Relaxed structures from a DFT study of AlEt3 adsorbed on GaN(0001), with OH on three in four of the top Ga atoms and H2O on the rest

They can include metastable forms and reference structures, such as a clean host or a free molecule. Learned potentials proposed many of the starting structures, and made any amorphous part.

A slab (AlC6Ga48H39N48O12), relaxed in r2SCAN+rVV10 with the first 57 atoms held:
154
Lattice="11.0056 0 0 -5.5028 9.5311 0 0 0 33" pbc="T T F"
H 1.828 0.011 5
H -0.904 1.588 5.001
H 1.827 3.166 5.001
H 7.331 3.188 5
H 4.599 4.765 5.001
H 7.33 6.343 5
H 1.828 6.365 5.001
H -0.904 7.942 5.001
H 1.827 9.52 5.001
N 7.339 0.003 6.021
N 4.586 1.588 5.954
N 10.085 1.588 6.021
N 1.836 3.18 6.021
N 7.339 3.174 6.02
N -0.917 4.766 5.954
N 4.582 4.765 6.021
N -3.667 6.357 6.02
N 1.836 6.351 6.021
N -0.921 7.942 6.021
N 4.586 7.942 5.954
N -3.667 9.528 6.02
Ga 3.708 0.068 6.604
Ga 0.917 1.588 6.64
Ga 6.341 1.589 6.604
Ga 3.708 3.109 6.604
Ga -1.795 3.245 6.604
Ga 0.839 4.766 6.604
Ga 6.42 4.765 6.64
Ga -1.795 6.286 6.604
Ga 3.708 6.422 6.604
Ga 0.917 7.942 6.64
Ga 6.342 7.943 6.604
Ga 3.708 9.463 6.603
N 3.668 0 8.56
N 9.171 0 8.56
N 0.917 1.589 8.56
N 6.42 1.589 8.56
N -1.834 3.177 8.56
N 3.668 3.177 8.56
N 0.917 4.766 8.56
N 6.42 4.766 8.56
N -1.834 6.354 8.56
N 3.668 6.354 8.56
N -4.586 7.943 8.56
N 0.917 7.943 8.56
Ga 1.834 0 9.198
Ga 7.337 0 9.198
Ga -0.917 1.589 9.198
Ga 4.586 1.589 9.198
Ga 1.834 3.177 9.198
Ga 7.337 3.177 9.198
Ga -0.917 4.766 9.198
Ga 4.586 4.766 9.198
Ga -3.668 6.354 9.198
Ga 1.834 6.354 9.198
Ga -0.917 7.943 9.198
Ga 4.586 7.943 9.198
N 1.83 0.002 11.139
N -0.912 1.602 11.136
N 4.588 1.585 11.149
N 1.834 3.169 11.146
N 7.34 3.167 11.144
N -0.916 4.775 11.144
N 4.588 4.768 11.135
N 7.341 6.346 11.136
N 1.826 6.353 11.137
N -0.918 7.943 11.145
N 4.586 7.955 11.137
N 1.829 9.523 11.143
Ga 9.169 0.021 11.773
Ga 0.912 1.582 11.799
Ga 6.422 1.578 11.803
Ga -1.826 3.19 11.797
Ga 3.674 3.176 11.776
Ga 0.915 4.762 11.793
Ga 6.426 4.758 11.777
Ga -1.835 6.357 11.81
Ga 3.662 6.365 11.756
Ga -4.578 7.935 11.774
Ga 0.911 7.935 11.808
Ga -1.841 9.528 11.797
N 3.648 0 13.736
N 9.18 0.039 13.711
N -1.821 3.196 13.736
N 3.682 3.19 13.73
N 6.418 4.743 13.711
N 0.924 4.75 13.738
N 3.671 6.379 13.693
N 0.912 7.919 13.749
N 6.425 7.924 13.711
N 0.912 1.582 13.75
N 6.423 1.56 13.763
N -1.848 6.358 13.758
Ga 1.84 3.168 14.322
Ga 4.592 4.789 14.279
Ga 4.593 7.968 14.254
Ga -0.91 1.613 14.391
Ga 4.582 1.575 14.362
Ga 7.343 3.164 14.359
Ga -0.913 4.778 14.417
Ga 1.846 6.339 14.384
Ga 7.323 6.339 14.386
Ga -0.931 7.947 14.407
Ga -3.679 9.514 14.4
Ga 1.849 9.498 14.39
O 4.393 1.702 16.199
O 2.207 2.984 16.185
O 7.635 3.232 16.165
O -0.677 5.097 16.206
O 4.591 5.065 16.194
O 2.191 6.153 16.179
O 6.959 6.288 16.197
O 4.501 8.148 16.165
O -0.939 8.227 16.216
O 2.185 9.318 16.193
O -4.088 9.518 16.188
O -1.021 1.844 16.266
H 3.081 2.436 16.327
H 9.1 2.293 16.373
H 3.722 5.529 16.421
H 5.398 5.631 16.404
H 3.621 8.621 16.385
H 5.275 8.684 16.48
H 4.403 0.817 16.598
H 7.491 5.6 16.621
H 1.434 5.738 16.619
H 1.47 8.853 16.647
H 6.937 2.868 16.724
H -0.915 7.383 16.688
H -3.523 8.927 16.702
H -1.062 4.445 16.804
H 1.559 2.675 16.877
Al -0.516 1.657 18.125
H 7.365 1.551 18.218
H 1.849 4.469 18.198
H 6.246 7.849 18.159
H -2.147 3.734 18.4
H 2.204 1.99 18.537
H 3.963 8.798 18.627
C 1.234 2.446 18.767
C 9.048 2.787 18.927
C 4.85 9.369 18.927
C 1.397 3.948 19.044
C 7.711 2.052 19.13
C 6.057 8.431 19.065
H 0.433 4.424 19.241
H -4.03 8.984 19.285
H 6.903 2.706 19.476
H 0.993 1.969 19.735
H 10.09 0.181 19.943
H 7.816 1.258 19.873
H -1.588 3.104 19.913
H 2.039 4.146 19.907
H 5.928 7.7 19.87

A slab (AlC6Ga48H39N48O12), relaxed in r2SCAN+rVV10 with the first 57 atoms held:
154
Lattice="11.0056 0 0 -5.5028 9.5311 0 0 0 33" pbc="T T F"
H 1.828 0.011 5
H -0.904 1.588 5.001
H 1.827 3.166 5.001
H 7.331 3.188 5
H 4.599 4.765 5.001
H 7.33 6.343 5
H 1.828 6.365 5.001
H -0.904 7.942 5.001
H 1.827 9.52 5.001
N 7.339 0.003 6.021
N 4.586 1.588 5.954
N 10.085 1.588 6.021
N 1.836 3.18 6.021
N 7.339 3.174 6.02
N -0.917 4.766 5.954
N 4.582 4.765 6.021
N -3.667 6.357 6.02
N 1.836 6.351 6.021
N -0.921 7.942 6.021
N 4.586 7.942 5.954
N -3.667 9.528 6.02
Ga 3.708 0.068 6.604
Ga 0.917 1.588 6.64
Ga 6.341 1.589 6.604
Ga 3.708 3.109 6.604
Ga -1.795 3.245 6.604
Ga 0.839 4.766 6.604
Ga 6.42 4.765 6.64
Ga -1.795 6.286 6.604
Ga 3.708 6.422 6.604
Ga 0.917 7.942 6.64
Ga 6.342 7.943 6.604
Ga 3.708 9.463 6.603
N 3.668 0 8.56
N 9.171 0 8.56
N 0.917 1.589 8.56
N 6.42 1.589 8.56
N -1.834 3.177 8.56
N 3.668 3.177 8.56
N 0.917 4.766 8.56
N 6.42 4.766 8.56
N -1.834 6.354 8.56
N 3.668 6.354 8.56
N -4.586 7.943 8.56
N 0.917 7.943 8.56
Ga 1.834 0 9.198
Ga 7.337 0 9.198
Ga -0.917 1.589 9.198
Ga 4.586 1.589 9.198
Ga 1.834 3.177 9.198
Ga 7.337 3.177 9.198
Ga -0.917 4.766 9.198
Ga 4.586 4.766 9.198
Ga -3.668 6.354 9.198
Ga 1.834 6.354 9.198
Ga -0.917 7.943 9.198
Ga 4.586 7.943 9.198
N -0.917 1.607 11.137
N 4.59 1.591 11.149
N 1.836 3.178 11.142
N 7.335 3.164 11.143
N 4.59 4.773 11.14
N 7.342 6.341 11.133
N 1.825 6.354 11.148
N -0.909 7.941 11.145
N 4.585 7.953 11.133
N -3.668 9.527 11.125
N 1.828 9.522 11.148
N -0.92 4.766 11.15
Ga 9.172 0.018 11.771
Ga 0.919 1.579 11.772
Ga 6.422 1.578 11.812
Ga 3.673 3.183 11.775
Ga 9.161 3.189 11.811
Ga 0.91 4.763 11.8
Ga 6.429 4.754 11.784
Ga -1.833 6.358 11.801
Ga 3.664 6.368 11.769
Ga -4.579 7.933 11.762
Ga 0.916 7.938 11.827
Ga -1.837 9.527 11.782
N 9.189 0.032 13.702
N 0.931 1.573 13.696
N 3.678 3.202 13.735
N 6.426 4.737 13.72
N -1.839 6.362 13.74
N 3.675 6.386 13.713
N 6.43 7.921 13.688
N -1.847 9.53 13.713
N 6.419 1.562 13.774
N 9.143 3.196 13.77
N 0.914 4.749 13.757
N 0.921 7.926 13.787
Ga 4.564 1.573 14.347
Ga 1.836 3.157 14.297
Ga 4.599 4.795 14.289
Ga 4.61 7.974 14.272
Ga -0.9 1.613 14.363
Ga 7.323 3.16 14.417
Ga -0.93 4.781 14.42
Ga 1.849 6.335 14.408
Ga 7.339 6.343 14.368
Ga -0.937 7.951 14.404
Ga -3.673 9.511 14.364
Ga 1.869 9.511 14.408
O -0.499 1.909 16.118
O 4.372 1.733 16.179
O 1.956 2.863 16.213
O -0.954 5.15 16.21
O 4.663 5.051 16.195
O 2.251 6.126 16.189
O 6.926 6.307 16.155
O -1.092 8.216 16.208
O 4.712 8.243 16.184
O -3.916 9.409 16.189
O 2.39 9.474 16.172
O 7.062 3.078 16.297
H 2.811 2.368 16.407
H 6.189 2.644 16.422
H 5.514 5.595 16.377
H 5.583 8.729 16.385
H 3.895 8.776 16.426
H 1.155 2.311 16.451
H 3.824 5.533 16.456
H 4.406 0.859 16.601
H -3.241 8.817 16.555
H 1.51 5.798 16.713
H 7.561 5.858 16.734
H -0.976 7.384 16.687
H 9.787 1.913 16.767
H -0.806 4.386 16.781
H 1.714 9.318 16.842
H 5.816 0.37 17.974
H 0.077 3.294 18.125
Al 7.531 3.264 18.181
H 9.441 1.338 18.442
H -2.661 5.833 18.435
H 5.851 6.322 18.382
H 5.018 2.669 18.619
C 9.211 2.35 18.803
C 7.627 5.133 18.887
C 5.998 0.773 18.979
C 5.985 2.307 18.992
C -0.497 3.136 19.043
H 6.96 0.37 19.312
C 6.327 5.866 19.252
H -0.703 4.124 19.461
H 5.228 0.324 19.616
H 0.184 2.63 19.734
H 5.598 5.182 19.694
H 8.783 2.135 19.798
H 8.129 4.872 19.834
H 6.012 2.635 20.042
H 6.49 6.673 19.973

A slab (AlC6Ga48H39N48O12), relaxed in r2SCAN+rVV10 with the first 57 atoms held:
154
Lattice="11.0056 0 0 -5.5028 9.5311 0 0 0 33" pbc="T T F"
H 1.828 0.011 5
H -0.904 1.588 5.001
H 1.827 3.166 5.001
H 7.331 3.188 5
H 4.599 4.765 5.001
H 7.33 6.343 5
H 1.828 6.365 5.001
H -0.904 7.942 5.001
H 1.827 9.52 5.001
N 7.339 0.003 6.021
N 4.586 1.588 5.954
N 10.085 1.588 6.021
N 1.836 3.18 6.021
N 7.339 3.174 6.02
N -0.917 4.766 5.954
N 4.582 4.765 6.021
N -3.667 6.357 6.02
N 1.836 6.351 6.021
N -0.921 7.942 6.021
N 4.586 7.942 5.954
N -3.667 9.528 6.02
Ga 3.708 0.068 6.604
Ga 0.917 1.588 6.64
Ga 6.341 1.589 6.604
Ga 3.708 3.109 6.604
Ga -1.795 3.245 6.604
Ga 0.839 4.766 6.604
Ga 6.42 4.765 6.64
Ga -1.795 6.286 6.604
Ga 3.708 6.422 6.604
Ga 0.917 7.942 6.64
Ga 6.342 7.943 6.604
Ga 3.708 9.463 6.603
N 3.668 0 8.56
N 9.171 0 8.56
N 0.917 1.589 8.56
N 6.42 1.589 8.56
N -1.834 3.177 8.56
N 3.668 3.177 8.56
N 0.917 4.766 8.56
N 6.42 4.766 8.56
N -1.834 6.354 8.56
N 3.668 6.354 8.56
N -4.586 7.943 8.56
N 0.917 7.943 8.56
Ga 1.834 0 9.198
Ga 7.337 0 9.198
Ga -0.917 1.589 9.198
Ga 4.586 1.589 9.198
Ga 1.834 3.177 9.198
Ga 7.337 3.177 9.198
Ga -0.917 4.766 9.198
Ga 4.586 4.766 9.198
Ga -3.668 6.354 9.198
Ga 1.834 6.354 9.198
Ga -0.917 7.943 9.198
Ga 4.586 7.943 9.198
N -0.917 1.59 11.139
N 1.837 3.171 11.142
N 7.338 3.16 11.148
N -0.913 4.77 11.135
N 4.585 4.773 11.138
N 7.335 6.339 11.128
N 1.83 6.361 11.143
N -0.915 7.941 11.138
N 4.581 7.962 11.138
N -3.667 9.526 11.13
N 4.598 1.598 11.155
N 1.825 9.529 11.159
Ga 3.673 0.002 11.771
Ga 9.162 0.014 11.81
Ga 0.914 1.578 11.773
Ga 6.424 1.582 11.839
Ga -1.825 3.186 11.79
Ga 3.673 3.184 11.786
Ga 0.916 4.766 11.78
Ga 6.425 4.751 11.778
Ga -1.839 6.351 11.788
Ga 3.67 6.375 11.772
Ga 0.908 7.942 11.815
Ga 6.42 7.928 11.764
N 3.667 0.009 13.699
N 0.928 1.566 13.713
N -1.812 3.197 13.718
N 3.673 3.208 13.75
N 6.417 4.734 13.707
N 0.927 4.753 13.725
N -1.852 6.346 13.72
N 3.679 6.397 13.709
N 6.427 7.917 13.691
N 9.153 0.036 13.765
N 6.417 1.574 13.835
N 0.895 7.927 13.769
Ga 1.828 3.167 14.303
Ga 4.597 4.807 14.293
Ga -3.663 9.504 14.282
Ga -0.903 1.621 14.389
Ga 4.554 1.589 14.398
Ga 7.372 3.182 14.395
Ga -0.911 4.779 14.401
Ga 1.848 6.333 14.353
Ga 7.328 6.334 14.366
Ga -0.958 7.936 14.376
Ga 4.604 7.985 14.366
Ga 1.825 9.502 14.447
O 4.15 1.704 16.189
O -0.543 1.832 16.18
O 1.865 2.93 16.216
O 7.786 3.372 16.169
O -0.626 5.126 16.174
O 4.707 5.119 16.199
O 7.04 6.168 16.191
O 2.141 6.349 16.176
O 4.96 8.132 16.159
O -1.345 8.193 16.155
O -3.725 9.263 16.194
H 1.91 8.131 16.337
O 1.891 9.122 16.299
H 2.684 2.366 16.424
H 5.588 5.654 16.353
H -2.91 8.716 16.415
H -4.593 8.756 16.384
H 1.005 2.467 16.455
H 7.502 5.359 16.472
H 3.925 5.643 16.491
H 9.694 2.185 16.648
H 1.412 5.904 16.637
H 4.337 0.88 16.661
H -1.215 4.627 16.75
H -1.097 7.44 16.707
H 4.299 8.598 16.689
H 7.152 3.039 16.822
H 5.96 2.225 17.857
H 0.427 7.271 18.009
Al 1.76 9.463 18.23
H 9.886 0.143 18.294
H 3.947 7.074 18.394
H 7.603 2.428 18.501
C 6.692 1.813 18.567
H -1.39 9.12 18.624
C 0.507 8.014 18.817
C 3.616 9.185 18.912
C 4.043 7.748 19.251
C -0.903 8.401 19.291
H -1.579 7.542 19.38
H 0.999 7.454 19.623
H 5.079 7.675 19.598
H 9.147 0.246 19.84
C 6.124 1.991 19.987
H 3.41 7.331 20.038
H 5.133 1.547 20.074
H 6.035 3.042 20.277
H -0.866 8.871 20.274
H 6.756 1.507 20.738

A slab (AlC6Ga48H39N48O12), relaxed in r2SCAN+rVV10 with the first 57 atoms held:
154
Lattice="11.0056 0 0 -5.5028 9.5311 0 0 0 33" pbc="T T F"
H 1.828 0.011 5
H -0.904 1.588 5.001
H 1.827 3.166 5.001
H 7.331 3.188 5
H 4.599 4.765 5.001
H 7.33 6.343 5
H 1.828 6.365 5.001
H -0.904 7.942 5.001
H 1.827 9.52 5.001
N 7.339 0.003 6.021
N 4.586 1.588 5.954
N 10.085 1.588 6.021
N 1.836 3.18 6.021
N 7.339 3.174 6.02
N -0.917 4.766 5.954
N 4.582 4.765 6.021
N -3.667 6.357 6.02
N 1.836 6.351 6.021
N -0.921 7.942 6.021
N 4.586 7.942 5.954
N -3.667 9.528 6.02
Ga 3.708 0.068 6.604
Ga 0.917 1.588 6.64
Ga 6.341 1.589 6.604
Ga 3.708 3.109 6.604
Ga -1.795 3.245 6.604
Ga 0.839 4.766 6.604
Ga 6.42 4.765 6.64
Ga -1.795 6.286 6.604
Ga 3.708 6.422 6.604
Ga 0.917 7.942 6.64
Ga 6.342 7.943 6.604
Ga 3.708 9.463 6.603
N 3.668 0 8.56
N 9.171 0 8.56
N 0.917 1.589 8.56
N 6.42 1.589 8.56
N -1.834 3.177 8.56
N 3.668 3.177 8.56
N 0.917 4.766 8.56
N 6.42 4.766 8.56
N -1.834 6.354 8.56
N 3.668 6.354 8.56
N -4.586 7.943 8.56
N 0.917 7.943 8.56
Ga 1.834 0 9.198
Ga 7.337 0 9.198
Ga -0.917 1.589 9.198
Ga 4.586 1.589 9.198
Ga 1.834 3.177 9.198
Ga 7.337 3.177 9.198
Ga -0.917 4.766 9.198
Ga 4.586 4.766 9.198
Ga -3.668 6.354 9.198
Ga 1.834 6.354 9.198
Ga -0.917 7.943 9.198
Ga 4.586 7.943 9.198
N 1.835 0 11.127
N 10.088 1.586 11.139
N 1.837 3.171 11.144
N 7.332 3.159 11.138
N -0.915 4.766 11.131
N 4.584 4.775 11.141
N 7.341 6.345 11.128
N -0.902 7.95 11.137
N 7.332 -0.001 11.152
N 4.589 1.599 11.15
N 1.831 6.359 11.156
N 4.573 7.95 11.151
Ga 6.42 7.94 11.747
Ga 3.67 0.004 11.774
Ga 9.156 0.013 11.82
Ga 0.914 1.578 11.781
Ga 6.418 1.574 11.833
Ga -1.835 3.179 11.774
Ga 3.674 3.188 11.793
Ga 6.423 4.749 11.767
Ga 0.912 4.762 11.78
Ga -1.822 6.361 11.761
Ga 3.666 6.358 11.803
Ga 0.923 7.953 11.834
N 3.663 0.008 13.702
N 0.927 1.567 13.719
N -1.832 3.187 13.7
N 0.901 4.744 13.728
N 6.433 4.75 13.692
N -1.825 6.365 13.696
N -4.575 7.928 13.678
N 9.161 0.024 13.774
N 6.402 1.576 13.795
N 3.67 3.219 13.752
N 3.669 6.365 13.776
N 0.919 7.947 13.784
Ga -3.655 6.346 14.242
Ga 1.828 3.168 14.303
Ga 4.603 7.966 14.299
Ga -3.656 9.514 14.348
Ga -0.905 1.617 14.374
Ga 4.553 1.598 14.373
Ga 7.355 3.168 14.371
Ga -0.939 4.77 14.353
Ga 4.624 4.785 14.39
Ga 1.817 6.337 14.375
Ga -0.931 7.961 14.367
Ga 7.323 0.006 14.585
O 4.981 8.068 16.149
O 4.116 1.671 16.174
O -0.663 1.97 16.174
O 1.883 2.886 16.222
O 7.665 3.205 16.181
O 5.133 4.835 16.177
O -0.999 5.117 16.184
O 1.855 6.056 16.194
O 7.343 6.127 16.183
O -1.24 8.126 16.176
O -3.841 9.312 16.186
H 6.49 5.57 16.341
H 5.892 8.526 16.349
H 2.728 2.311 16.376
H -2.866 5.587 16.407
H 1.059 2.396 16.475
H 1.011 5.676 16.485
H -3.062 8.803 16.479
H 4.192 0.795 16.578
H 9.487 2.229 16.551
H -1.072 7.286 16.623
C 2.084 9.398 16.562
H 8.597 0.26 16.703
H 6.835 3.287 16.665
H -0.978 4.283 16.669
H 2.143 8.313 16.704
H 4.498 5.153 16.834
H 4.543 7.498 16.88
H 6.296 1.465 17.329
H 2.945 6.374 17.307
C 6.631 0.467 17.595
H 0.243 9.374 17.718
O 3.706 6.71 17.866
H 0.222 7.09 18.396
H 10.131 0.366 18.599
H 7.109 0.555 18.579
H 6.281 7.939 18.672
H 1.006 5.642 19.009
Al 3.228 7.867 19.078
C 0.569 6.598 19.308
C 4.632 9.179 19.43
C 6.036 8.556 19.541
H -4.19 9.319 19.616
H -0.315 6.377 19.913
C 1.584 7.473 20.056
H 9.915 0.237 20.327
H 6.126 7.913 20.42
H 1.111 8.405 20.385
H 1.883 6.97 20.987

A slab (AlC6Ga48H39N48O12), relaxed in r2SCAN+rVV10 with the first 57 atoms held:
154
Lattice="11.0056 0 0 -5.5028 9.5311 0 0 0 33" pbc="T T F"
H 1.828 0.011 5
H -0.904 1.588 5.001
H 1.827 3.166 5.001
H 7.331 3.188 5
H 4.599 4.765 5.001
H 7.33 6.343 5
H 1.828 6.365 5.001
H -0.904 7.942 5.001
H 1.827 9.52 5.001
N 7.339 0.003 6.021
N 4.586 1.588 5.954
N 10.085 1.588 6.021
N 1.836 3.18 6.021
N 7.339 3.174 6.02
N -0.917 4.766 5.954
N 4.582 4.765 6.021
N -3.667 6.357 6.02
N 1.836 6.351 6.021
N -0.921 7.942 6.021
N 4.586 7.942 5.954
N -3.667 9.528 6.02
Ga 3.708 0.068 6.604
Ga 0.917 1.588 6.64
Ga 6.341 1.589 6.604
Ga 3.708 3.109 6.604
Ga -1.795 3.245 6.604
Ga 0.839 4.766 6.604
Ga 6.42 4.765 6.64
Ga -1.795 6.286 6.604
Ga 3.708 6.422 6.604
Ga 0.917 7.942 6.64
Ga 6.342 7.943 6.604
Ga 3.708 9.463 6.603
N 3.668 0 8.56
N 9.171 0 8.56
N 0.917 1.589 8.56
N 6.42 1.589 8.56
N -1.834 3.177 8.56
N 3.668 3.177 8.56
N 0.917 4.766 8.56
N 6.42 4.766 8.56
N -1.834 6.354 8.56
N 3.668 6.354 8.56
N -4.586 7.943 8.56
N 0.917 7.943 8.56
Ga 1.834 0 9.198
Ga 7.337 0 9.198
Ga -0.917 1.589 9.198
Ga 4.586 1.589 9.198
Ga 1.834 3.177 9.198
Ga 7.337 3.177 9.198
Ga -0.917 4.766 9.198
Ga 4.586 4.766 9.198
Ga -3.668 6.354 9.198
Ga 1.834 6.354 9.198
Ga -0.917 7.943 9.198
Ga 4.586 7.943 9.198
N 1.844 0.003 11.137
N 1.839 3.171 11.128
N -0.919 4.751 11.132
N 4.587 4.766 11.131
N 7.339 6.348 11.129
N 1.82 6.364 11.132
N -0.909 7.95 11.142
N 4.58 7.959 11.135
N 7.33 0.003 11.161
N 4.601 1.581 11.163
N 10.081 1.592 11.151
N 7.334 3.168 11.156
Ga 3.659 6.365 11.744
Ga 9.157 0.006 11.818
Ga 0.916 1.589 11.771
Ga 3.671 3.171 11.772
Ga 9.165 3.182 11.813
Ga 0.916 4.761 11.767
Ga 6.422 4.762 11.774
Ga -1.819 6.35 11.763
Ga -4.586 7.943 11.754
Ga 0.916 7.949 11.832
Ga -1.828 9.527 11.806
Ga 6.431 1.583 11.855
N 0.924 1.587 13.701
N 3.677 3.183 13.713
N 0.919 4.745 13.691
N 6.411 4.776 13.716
N -1.814 6.336 13.674
N 3.66 6.368 13.667
N -4.581 7.943 13.687
N 9.167 0.008 13.774
N 6.434 1.592 13.848
N 9.152 3.184 13.785
N 0.917 7.937 13.776
N -1.837 9.53 13.78
Ga 1.836 3.179 14.346
Ga 4.577 4.787 14.257
Ga 1.838 6.326 14.332
Ga -3.639 6.368 14.287
Ga 4.59 7.93 14.325
Ga -3.686 9.525 14.308
Ga -0.902 1.597 14.353
Ga 4.581 1.6 14.383
Ga 7.32 3.215 14.432
Ga -0.897 4.774 14.382
Ga -0.926 7.913 14.413
Ga 1.853 9.502 14.58
O 2.143 5.998 16.145
O -3.582 6.251 16.119
O 4.835 7.723 16.144
O -0.492 1.687 16.17
O 4.292 1.707 16.238
O 2.066 3.005 16.162
H 7.434 4.734 16.238
O 4.392 4.913 16.169
O -0.558 4.954 16.184
O -1.201 7.785 16.214
O -4.127 9.452 16.211
H 0.681 0.655 16.349
O 7.306 3.713 16.275
H 3.412 5.299 16.293
H 3.426 2.191 16.41
H -2.804 6.764 16.421
H -4.664 8.636 16.394
H 1.396 5.485 16.5
H 4.979 5.611 16.525
H -0.797 6.954 16.515
C 1.678 9.196 16.532
H 1.221 2.817 16.592
H 4.015 7.721 16.65
H 1.645 8.106 16.605
H 9.78 1.574 16.784
H -1.114 4.419 16.761
H 0.652 9.5 16.756
H 4.988 1.894 17.056
H 3.647 9.374 17.49
C 8.123 0.197 17.603
H 8.148 1.286 17.634
O 5.805 2.154 18.085
Al 6.901 3.574 18.103
H 6.098 6.05 18.259
H -1.568 2.913 18.365
H 5.959 1.377 18.623
H 2.301 9.404 18.6
H 4.812 4.932 18.687
C 5.885 5.124 18.808
C 8.661 3.355 19.006
H -1.992 4.384 19.182
H 8.353 1.567 20.232
C 6.169 5.367 20.3
C 8.655 2.612 20.351
H 7.226 5.576 20.483
H 5.602 6.211 20.704
H -1.371 2.604 20.839
H 5.909 4.494 20.906
H 7.952 3.067 21.052

The free adsorbate (AlC6H15), relaxed in r2SCAN+rVV10:
22
AlC6H15
Al -0.003 0.003 0.013
C 1.892 2.3 -0.076
C 1.803 0.772 0.025
H 2.924 2.662 -0.056
H 1.439 2.669 -0.999
H 1.364 2.787 0.747
H 2.31 0.428 0.937
H 2.382 0.307 -0.785
C -2.941 0.478 0.015
C -1.576 1.176 -0.042
H -3.057 -0.103 0.933
H -3.775 1.184 -0.026
H -3.069 -0.221 -0.814
H -1.509 1.793 -0.949
H -1.493 1.906 0.775
C 1.053 -2.778 0.014
C -0.234 -1.946 0.067
H 1.613 -2.592 -0.906
H 1.724 -2.535 0.841
H 0.861 -3.854 0.061
H -0.803 -2.196 0.973
H -0.906 -2.24 -0.75

A slab (Ga48H24N48O12), relaxed in r2SCAN+rVV10 with the first 57 atoms held:
132
Lattice="11.0056 0 0 -5.5028 9.5311 0 0 0 29" pbc="T T F"
H 1.828 0.011 5
H -0.904 1.588 5.001
H 1.827 3.166 5.001
H 7.331 3.188 5
H 4.599 4.765 5.001
H 7.33 6.343 5
H 1.828 6.365 5.001
H -0.904 7.942 5.001
H 1.827 9.52 5.001
N 7.339 0.003 6.021
N 4.586 1.588 5.954
N 10.085 1.588 6.021
N 1.836 3.18 6.021
N 7.339 3.174 6.02
N -0.917 4.766 5.954
N 4.582 4.765 6.021
N -3.667 6.357 6.02
N 1.836 6.351 6.021
N -0.921 7.942 6.021
N 4.586 7.942 5.954
N -3.667 9.528 6.02
Ga 3.708 0.068 6.604
Ga 0.917 1.588 6.64
Ga 6.341 1.589 6.604
Ga 3.708 3.109 6.604
Ga -1.795 3.245 6.604
Ga 0.839 4.766 6.604
Ga 6.42 4.765 6.64
Ga -1.795 6.286 6.604
Ga 3.708 6.422 6.604
Ga 0.917 7.942 6.64
Ga 6.342 7.943 6.604
Ga 3.708 9.463 6.603
N 3.668 0 8.56
N 9.171 0 8.56
N 0.917 1.589 8.56
N 6.42 1.589 8.56
N -1.834 3.177 8.56
N 3.668 3.177 8.56
N 0.917 4.766 8.56
N 6.42 4.766 8.56
N -1.834 6.354 8.56
N 3.668 6.354 8.56
N -4.586 7.943 8.56
N 0.917 7.943 8.56
Ga 1.834 0 9.198
Ga 7.337 0 9.198
Ga -0.917 1.589 9.198
Ga 4.586 1.589 9.198
Ga 1.834 3.177 9.198
Ga 7.337 3.177 9.198
Ga -0.917 4.766 9.198
Ga 4.586 4.766 9.198
Ga -3.668 6.354 9.198
Ga 1.834 6.354 9.198
Ga -0.917 7.943 9.198
Ga 4.586 7.943 9.198
N 1.839 0.003 11.149
N -0.919 1.601 11.134
N 1.834 3.171 11.135
N 7.334 3.171 11.139
N -0.915 4.767 11.143
N 4.584 4.771 11.134
N -3.662 6.348 11.135
N 1.827 6.356 11.138
N 4.592 7.953 11.134
N 1.832 9.519 11.139
N 4.586 1.582 11.156
N -0.918 7.945 11.155
Ga 9.174 0.013 11.78
Ga 0.907 1.592 11.788
Ga 6.429 1.576 11.791
Ga -1.838 3.186 11.8
Ga 3.666 3.18 11.771
Ga 0.919 4.759 11.789
Ga 6.422 4.762 11.772
Ga -1.83 6.349 11.806
Ga 3.664 6.372 11.763
Ga -4.58 7.934 11.777
Ga 0.915 7.938 11.815
Ga -1.834 9.527 11.813
N 9.182 0.022 13.706
N 0.904 1.592 13.723
N 6.431 1.558 13.74
N 3.676 3.191 13.723
N 9.149 3.193 13.745
N 0.932 4.746 13.725
N 6.41 4.758 13.702
N -1.835 6.34 13.748
N 3.674 6.384 13.699
N -4.568 7.925 13.718
N 3.662 0.006 13.806
N 0.914 7.924 13.76
Ga 4.604 1.604 14.314
Ga 4.587 4.794 14.27
Ga 4.593 7.968 14.331
Ga -3.7 9.53 14.322
Ga 10.075 1.606 14.396
Ga 1.838 3.166 14.378
Ga 7.32 3.168 14.37
Ga -0.903 4.758 14.4
Ga 1.846 6.337 14.37
Ga 7.34 6.327 14.37
Ga -0.919 7.917 14.442
Ga 1.863 9.5 14.396
O -0.843 1.795 16.219
O 4.743 1.902 16.222
O 2.149 2.798 16.17
O 6.962 3.143 16.188
O -0.649 4.83 16.219
O 4.502 5.048 16.203
O 2.168 6.094 16.177
O 7.042 6.055 16.176
O 4.767 8.132 16.174
O -4.1 9.429 16.215
O 2.191 9.453 16.195
O -0.967 7.887 16.254
H -5.04 8.932 16.322
H 5.6 2.47 16.378
H 3.594 5.503 16.377
H 1.29 0.809 16.544
H 3.929 2.37 16.522
H 7.054 4.045 16.535
H 5.254 5.641 16.455
H 3.943 8.541 16.501
H 9.335 1.484 16.614
H -0.908 3.977 16.599
H 1.398 5.686 16.599
H -0.875 6.977 16.572
H 1.444 3.125 16.74
H -3.497 6.682 16.741
H 1.441 9.116 16.701
